Calculated properties

formula, space group, functional, worst-axis resistivity scaling figure of merit ρ_0 × λ [×10⁻¹⁶ Ω m²]
La6IrSn2, "P-62m, No. 189", r2SCAN meta-GGA, 53.5